DFT results

Crystal	System	Method	Remark	Result
β-Si3N4(0001) slab terminated by 6.0 NH2 and 6.0 NH per square nanometer of surface	N atom (in C4H12HfN2; bonded to 2 C and Hf; one of 2 alike) of the adsorbed product of the step N-H* + N-Hf(NMe2)3* → (N)2Hf(NMe2)2* + HNMe2 (earlier: Hf(NMe2)4 binds at N-H and loses NMe2 as HNMe2), coverage 0.67 per nm²	r2SCAN on r2SCAN+rVV10 geometries	the product may have lower forms	atoms-in-molecules (AIM) charge on N in the ground state -1.31 e; Bader charge of N with the core hole (hole charge included) -1.20 e; increase in the adsorbate's Bader electron population with the core hole (an overestimate of the charge transfer) 0.19; initial-state N 1s CLS range over like atoms (max − min) 0.18 eV
gas-phase ion-pair formation e⁻ + Ir(MeCp)(C2H4) → Ir(MeCp)⁻ + C2H4⁺ + e⁻	-	PBE0-D3(BJ)//ωB97X-D3(BJ)	not checked against measurements	Eth (thermochemical, 0 K) 12.25 eV
clean (110) surface of tungsten	reaction Mo(CO)6 → Mo(CO)5* + CO* at a full inhibitor layer of bis(dimethylamino)dimethylsilane (bound by SiMe2(NMe2)2 → SiC4H12N* + C2H6N*; 1.3 per nm²), 1.48 nm² cell, gas at 10 Pa	transition-state theory on rev-vdW-DF2//r2SCAN+rVV10	not checked against measurements; from a constrained structure, not a true saddle; other bonds change too; the inhibitors move aside, over an unknown barrier; the rate leaves out the wait in a deeper state, so may be far too fast; the top may be a constrained point on the way into the layer; with estimated vibrations	Arrhenius activation energy of the surface reaction starting from the adsorbed state at 250 °C 0.38 eV; log10 of the first-order rate constant for reaction of the adsorbed species, in s⁻¹, at 250 °C 6.7; log10(k_rev/s⁻¹) at 250 °C -6.6; log10 of the reaction probability per surface collision at 250 °C -7.4
Σ7 (21-30)[0001] symmetric tilt grain boundary in hcp Re	-	PBEsol	the same calculation in r2SCAN missed its lab check	γGB 1.695 J/m^2
amorphous multicomponent oxide with In, Ga and Zn cations in a mole ratio of 2:1:2	O atom (bonded to 1 In, 1 Ga and 1 Zn; to 1 In, 1 Ga and 2 Zn without the defect; 2.84 Å from the defect) at an O vacancy (charge +2; the missing O was bonded to 1 In, 1 Ga and 1 Zn; nearest metals Zn at 2.3 Å, Ga at 2.7 Å, In at 3.0 Å, In at 3.1 Å and Ga at 3.4 Å)	LAK on r2SCAN geometries	such values missed their lab check; a learned potential made the glass	¹⁷O QCC (C_Q) -4.58 MHz
amorphous indium-zinc oxide (1:2 In:Zn)	O atom (bonded to 1 In and 2 Zn; 1.64 Å from the defect) at an O vacancy holding two H (charge +2; as one H on metal and a hydroxyl; the missing O was bonded to 2 In and 2 Zn; nearest metals Zn at 2.0 Å, In at 2.1 Å, In at 2.6 Å, Zn at 3.0 Å and Zn at 3.0 Å)	r²SCAN	not checked against measurements; a learned potential made the glass; without the cell's charged background, about 0.2 eV higher per unit of positive charge; with the core hole its sign may differ	initial-state O 1s binding energy relative to the average for oxygen in the defect-free film 0.66 eV; initial-state ΔBE(O 1s) vs. the same atom without the defect 0.46 eV
reaction AlF* → Al* + F* on the Al/Rh-terminated RhAl(110) surface	-	RPBE//rev-vdW-DF2	-	activation energy (Ea) relative to the adsorbed reactant state 1.73 eV; energy of the activated complex relative to the reactant in the gas phase -0.87 eV
atomic C adlayer on the Si/Ti-terminated C54-TiSi2(131) surface (a < b < c)	1.11 nm² cell	rev-vdW-DF2	not checked against measurements; the surface itself rearranges; at best metastable in rev-vdW-DF2	mean reaction energy per adsorbate for forming the adlayer from CH4(g) and H2(g), at 11.8 nm⁻² 1.99 eV